Simulation summary

Q: What does PBEsol give for the (001) surface of LiI (space group Fm-3m) (5.9 Å film)?
A: The surface energy per unit area is 0.10 J m⁻².

Task: estimate the PBE result for ordered W₀.₅Mo₀.₅Si₂(100) (space group C2/m) (3.9 Å film) (remark: doubtful: it includes the strain energy of another functional's geometry).
Answer: surface energy per unit area 2.37 J m⁻²

Q: What does CHGNet 0.3.0 (machine-learned potential) give for the (11-20) surface of NaSn2As2 (space group R-3m) (8.1 Å film)?
A: The surface energy per unit area is 0.21 J m⁻².

Task: estimate the r²SCAN result for the (001) surface of Fe4Co (space group C2/m) (10.3 Å film) (remark: doubtful: it includes the strain energy of another functional's geometry).
Answer: surface energy per unit area 3.79 J m⁻²

Q: What does r2SCAN+rVV10 give for ZrWN₂(112̄0) (space group P6̄m2) (3.6 Å film) (remark: doubtful: it includes the strain energy of another functional's geometry)?
A: The surface energy per unit area is 1.61 J m⁻².

Q: What does PET-OMAD-S (machine-learned potential) give for ordered CaSn₀.₅Ge₀.₅(010) (space group Amm2) (9.3 Å film)?
A: The surface energy per unit area is 0.80 J m⁻².

Measurements on SiO2 (phase not stated) find a mean surface energy of 0.2577 J/m² (powder, filler surface in air, sum of dispersion and polar components, gravimetric wetting measurement).
Task: estimate the SevenNet-0+D3(BJ) (machine-learned potential) result for the (001) facet of moganite (SiO₂) (3.4 Å film).
Answer: surface energy per unit area 0.94 J m⁻²

Task: estimate the PET-MAD-S 1.6 (machine-learned potential) result for ordered Cs₀.₇₅Rb₀.₂₅Br₀.₅I₀.₅(101̄0) (space group R3̄m) (4.5 Å film).
Answer: surface energy per unit area 0.19 J m⁻²

Q: What does r2SCAN+D3(BJ)-ATM give for rock-salt KF(110) (15.0 Å film)?
A: The surface energy per unit area is 0.55 J m⁻².

Q: What does revPBE give for GaAl₂P₃(112̄0) (space group P3m1) (7.7 Å film) (remark: doubtful: it includes the strain energy of another functional's geometry)?
A: The surface energy per unit area is 0.78 J m⁻².

Task: estimate the PET-OMAD-S (machine-learned potential) result for ordered Ga₀.₄Al₀.₆As₀.₆Sb₀.₄(010) (space group Cm) (6.3 Å film).
Answer: surface energy per unit area 0.64 J m⁻²

Q: What does PET-OMat-S (machine-learned potential) give for VGe₂Sb(112̄0) (space group R3m) (5.4 Å film)?
A: The surface energy per unit area is 0.58 J m⁻².

Q: What does rev-vdW-DF2 give for AuZn(101̄0) (space group P6₃/mmc) (6.8 Å film) (remark: doubtful: it includes the strain energy of another functional's geometry)?
A: The surface energy per unit area is 0.86 J m⁻².

Task: estimate the MACE-MPA-0 (machine-learned potential) result for PbSn₄Se₅(100) (space group I4/mmm) (4.3 Å film).
Answer: surface energy per unit area 0.12 J m⁻²

Measurements on Cu (Fm-3m) find a mean surface energy of 1.75 J/m² (in ultra high vacuum or helium).
Q: What does PBEsol give for Cu(110) (space group Fm3̄m) (18.9 Å film)?
A: The surface energy per unit area is 1.90 J m⁻².

Q: What does PET-OMat-S (machine-learned potential) give for rutile VO₂(001) (5.6 Å film)?
A: The surface energy per unit area is 1.23 J m⁻².

Q: What does PBE give for L12 NbZn₃(111) (4.5 Å film)?
A: The surface energy per unit area is 1.48 J m⁻².

Q: What does PBEsol give for the (010) surface of M'-YTaO4 (space group P2/c) (16.3 Å film)?
A: The surface energy per unit area is 0.74 J m⁻².

Task: estimate the PBEsol result for ordered Cd₀.₂Zn₀.₈Se(112̄0) (space group R3m) (8.1 Å film).
Answer: surface energy per unit area 0.36 J m⁻²

Task: estimate the PBEsol result for the (100) surface of Pb5S2Se3 (space group I4/mmm) (4.3 Å film).
Answer: surface energy per unit area 0.26 J m⁻²

Q: What does PW91 give for the (001) surface of InGaBi2 (space group P42/nmc) (19.7 Å film) (remark: doubtful: it includes the strain energy of another functional's geometry)?
A: The surface energy per unit area is 0.19 J m⁻².

Q: What does rev-vdW-DF2 give for ordered W₀.₅Mo₀.₅(100) (space group Cmmm) (7.9 Å film) (remark: doubtful: it includes the strain energy of another functional's geometry)?
A: The surface energy per unit area is 3.99 J m⁻².

Task: estimate the MACE-MPA-0 (machine-learned potential) result for MnP-type CoP(100) (7.5 Å film).
Answer: surface energy per unit area 2.08 J m⁻²

Task: estimate the RPBE result for ScInGaN₃(112̄0) (space group P3m1) (6.3 Å film) (remark: doubtful: it includes the strain energy of another functional's geometry).
Answer: surface energy per unit area 1.57 J m⁻²